crystal & symmetry & system & theory & remark & ΔE$_{f}$ [eV/atom] \\
\hline
La$_{2}$ScBiO$_{6}$ & R3 & - & DFT (PBEsol) & - & -2.96 \\
Cd2GeSiO6 & R3 & - & DFT (PBEsol) & - & -1.83 \\
SnSi$_{2}$CGe$_{2}$ & P3m1 & - & DFT (PBE) & - & 0.55 \\
ScB$_{2}$N$_{3}$ & P$\bar{6}$m2 & - & DFT-LDA & doubtful: it includes the strain energy of another functional's geometry & -0.04 \\
ScIn$_{2}$GaO$_{6}$ & R3 & - & SevenNet-l3i5+D3(BJ) (machine-learned potential) & - & -2.18 \\
ordered W$_{0.75}$Mo$_{0.25}$Si$_{2}$ & C2/m & - & PW91 & doubtful: it includes the strain energy of another functional's geometry & -0.33 \\
SnSi2C3 & P3m1 & - & rVV10 & - & 0.56 \\
CuZnAlSb2 & Pmmm & - & DFT (PBE) & - & 0.23 \\
Zr$_{4}$Al$_{2}$CN & P$\bar{3}$1m & - & PET-OMat-S (machine-learned potential) & - & -0.93 \\
Mg2VO4 & Fd-3m & spins ferromagnetic & DFT-LDA & - & -2.91 \\
Y3ScCu4 & Im-3m & - & r2SCAN+SOC & doubtful: it includes the strain energy of another functional's geometry & -0.23 \\
TlPbI$_{3}$ (thallium lead iodide) & Pm$\bar{3}$m & - & MS2 & - & -0.55 \\
Hf$_{2}$ZrTiN$_{4}$ & Cm & - & PET-OMAD-S (machine-learned potential) & - & -1.94 \\
RuNiSi & F$\bar{4}$3m & - & DFT-LDA & - & 0.03 \\
MgY2Ge2 & P4/mbm & - & DFT (PBE) & doubtful: it includes the strain energy of another functional's geometry & -0.80 \\
Sc5RuN6 & P-3m1 & - & AM05 & doubtful: it includes the strain energy of another functional's geometry & -1.80 \\